cubic potassium trifluoromanganate by r²SCAN+U => avg. Bader charge (K) 0.90 e, avg. Bader charge (Mn) 1.64 e, avg. Bader charge (F) -0.85 e
Nb12In3Sn in Pmmm, No. 47 by r2SCAN => avg. Bader charge (Nb) 0.28 e, avg. Bader charge (In) -0.79 e, avg. Bader charge (Sn) -0.98 e
CaSn4 in Imma, No. 74 by r2SCAN => avg. Bader charge (Ca) 1.36 e, avg. Bader charge (Sn) -0.34 e
Hf2Pt3Zn2 in C2/m, No. 12 by r2SCAN => avg. Bader charge (Hf) 1.89 e, avg. Bader charge (Pt) -1.39 e, avg. Bader charge (Zn) 0.19 e
Ca6Ag2AuN in P21/c, No. 14 by r2SCAN => avg. Bader charge (Ca) 1.33 e, avg. Bader charge (Ag) -1.95 e, avg. Bader charge (Au) -1.93 e, avg. Bader charge (N) -2.13 e
BaMg6In2 in P4/mmm, No. 123 by r2SCAN => avg. Bader charge (Ba) 1.20 e, avg. Bader charge (Mg) 0.52 e, avg. Bader charge (In) -2.18 e
Sc7Pd2Te2 in Imm2, No. 44 by r2SCAN => avg. Bader charge (Sc) 1.33 e, avg. Bader charge (Pd) -2.95 e, avg. Bader charge (Te) -1.71 e
Ca3InO in P63/mmc by r2SCAN => avg. Bader charge (Ca) 1.34 e, avg. Bader charge (In) -2.47 e, avg. Bader charge (O) -1.54 e